Calculations on the gas-phase reaction W(NtBu)2Br2 → W(NtBu)2Br + Br with PBE0-D3(BJ) yield an initial-state W-Br bond length for the ligand that is lost of 2.430 Å, a Σ(Wiberg-Mayer bond orders) to the leaving ligand of 0.83, an inverse compliance constant of the breaking bond of 222 N/m, a QTAIM charge of the leaving ligand in the reactant of -0.52 e and an electronic dissociation energy to unrelaxed fragments of 422 kJ mol⁻¹.